First-principles data

| Compound | Space group | Theory | Remark | Bulk modulus divided by modulus of rigidity | Longitudinal sound velocity [km/s] | Transverse sound velocity [km/s] | Average acoustic velocity [km/s] | Debye temperature T$_D$ [K] | κ$_{ph}$,min [W/m·K] |
|---|---|---|---|---|---|---|---|---|---|
| cubic intermetallic Nb$_6$PtCu | Pm$\bar{3}$ | r2SCAN | metallic, and in good metals electrons carry most of the heat | 2.38 | 5.55 | 2.88 | 3.23 | 374 | 0.95 |
| CrN | Immm | r2SCAN | - | 1.38 | 9.22 | 5.59 | 6.18 | 889 | 2.6 |
| tetragonal SrAu$_3$Si (strontium gold silicide) | I4mm | r2SCAN | metallic, and in good metals electrons carry most of the heat | 4.51 | 3.27 | 1.35 | 1.53 | 164 | 0.43 |
| tetragonal Sr$_4$Au$_2$N (strontium gold nitride) | I4/mmm | r2SCAN | metallic, and in good metals electrons carry most of the heat | 2.15 | 3.25 | 1.74 | 1.95 | 188 | 0.39 |
| Nb2CSeS | P3m1 | r²SCAN+rVV10 | metallic, and in good metals electrons carry most of the heat | 1.53 | 4.73 | 2.79 | 3.09 | 360 | 0.88 |
| trigonal intermetallic CaMg$_5$Bi$_4$ | P$\bar{3}$m1 | r²SCAN+rVV10 | - | 1.96 | 3.46 | 1.90 | 2.12 | 207 | 0.43 |
| triclinic C$_9$H$_{13}$ClNO$_2$P | P$\bar{1}$ | r²SCAN+rVV10 | - | 1.69 | 3.44 | 1.98 | 2.20 | 305 | 0.89 |
| tetragonal intermetallic ScNi$_9$Al$_2$ | P4/mmm | r2SCAN | metallic, and in good metals electrons carry most of the heat | 2.01 | 6.40 | 3.50 | 3.90 | 516 | 1.5 |
| triclinic C$_{20}$H$_{20}$N$_2$O$_8$Zn | P$\bar{1}$ | r²SCAN+rVV10 | - | 2.49 | 4.47 | 2.29 | 2.56 | 371 | 1.2 |
| orthorhombic ZrFeB$_4$ (zirconium iron boride) | Cmmm | r2SCAN | metallic, and in good metals electrons carry most of the heat | 1.10 | 9.10 | 5.83 | 6.40 | 923 | 2.7 |
| Ag2ZnSnS4 | I-4 | r2SCAN | - | 3.62 | 4.20 | 1.89 | 2.13 | 223 | 0.55 |
| triclinic ZrNH$_3$F$_4$ | P$\bar{1}$ | r²SCAN+rVV10 | - | 1.74 | 4.54 | 2.59 | 2.88 | 403 | 1.2 |
| tetragonal Sr$_2$ScNi$_3$As$_4$ (strontium scandium nickel arsenide) | P$\bar{4}$m2 | r2SCAN | metallic, and in good metals electrons carry most of the heat | 1.89 | 4.84 | 2.70 | 3.00 | 336 | 0.81 |
| orthorhombic intermetallic La$_4$RuPd$_3$ | Pmm2 | r2SCAN | metallic, and in good metals electrons carry most of the heat | 3.73 | 3.40 | 1.51 | 1.70 | 174 | 0.42 |
| tetragonal intermetallic TiNi$_2$ZnAl$_4$ | I4/mmm | r2SCAN | metallic, and in good metals electrons carry most of the heat | 1.54 | 6.94 | 4.09 | 4.53 | 566 | 1.5 |
| monoclinic rubidium chlorochromate | P2$_1$/c | r2SCAN | - | 1.90 | 2.97 | 1.65 | 1.84 | 200 | 0.47 |